Simulation summary

crystal	space group	system	method	calculated band gap [eV]
half-Heusler YNiBi	F-43m	-1.5% biaxial strain in the (001) plane	HSE06	0.28